First-principles data

compound  symmetry  theory  result
Ba7MgAs16S32  P1  r2SCAN  electronic permittivity by r2SCAN 6.04
Ba<sub>2</sub>NbO<sub>4</sub>  I4/mmm, #139  PBEsol  volume 15.7 Å³ per atom
Ho<sub>3</sub>ZnN  Pnma, #62  r2SCAN  density 9.26 g/cm³; energy above competing phases -28 meV/atom; states at Fermi level 0.10 per eV per atom
Ga<sub>8</sub>SiO<sub>14</sub>  Pmc2<sub>1</sub>, #26  HSE06  theoretical band gap 4.06 eV
ReAl<sub>6</sub>  Cmcm, #63  r2SCAN  shear modulus 79 GPa; Young's modulus 195 GPa
Sr<sub>5</sub>Ga<sub>6</sub>O<sub>14</sub>  P2<sub>1</sub>/c, #14  r2SCAN  bulk modulus 97 GPa
MgPd<sub>5</sub>Te  P4/mmm, #123  r2SCAN  shear modulus 50 GPa; Young's modulus 133 GPa
Cu<sub>2</sub>MgGeTe<sub>4</sub>  I-42m, #121  HSE06  theoretical least direct gap 1.01 eV; density 5.32 g/cm³; energy above competing phases 5 meV/atom